Phosphorus replacing sulfur complexed with interstitial hydrogen in molybdenite (molybdenum disulfide) (space group P63/mmc) was studied in HSE06, where its total magnetization for charge state q = 0 equals 0 μB.
Carbon replacing nitrogen complexed with a nitrogen monovacancy in h-boron nitride (space group P63/mmc) was studied in HSE06 (remark: C_N–v_N(-1) is lower with its parts further apart), where its total magnetization for charge state q = -1 equals 1 μB.
Germanium replacing gallium complexed with an oxygen monovacancy in β-gallium oxide was studied in HSE06 (remark: Ge_Ga–v_O(+3) is lower with its parts further apart), where its total magnetization for charge state q = +3 equals 0 μB.
Within HSE06, calcium replacing lanthanum complexed with calcium replacing lanthanum in rhombohedral lanthanum aluminate (space group R-3c) (remark: the host may rearrange around Ca_La–Ca_La(+1); a lower state of Ca_La–Ca_La(+1) may be missing) is found to have a total magnetization for charge state q = +1 of 1 μB.
Within HSE06, P on Ge's site next to interstitial H in alpha-quartz GeO2 (space group P3121) is found to have a total magnetization for charge state q = +2 of 0 μB.
Al on Ge's site next to Al on Ge's site in diamond-cubic Ge (space group Fd-3m) was studied in HSE06, where its total magnetization for charge state q = 0 equals 0 μB.
Within HSE06, Al on Si's site next to B on Si's site in diamond cubic Si (space group Fd-3m) is found to have a total magnetization for charge state q = 0 of 0 μB.
A substitutional arsenic dopant complexed with a substitutional germanium dopant in diamond (carbon) was studied in HSE06, where its total magnetization for charge state q = 0 equals 1 μB.